## Bi2 Ca1 S4 (space group C2/m)
r2SCAN+D4 results
orientationally averaged effective hole mass (harmonic average): 0.818 m_e

## ordered Mo₀.₇₅W₀.₂₅N₂ (space group P6̄m2)
r2SCAN+rVV10+SOC results
orientationally averaged effective hole mass (harmonic average): 0.403 m_e
mixing energy relative to MoN₂ and WN₂ in the P6̄m2 structure: -1.271 meV/atom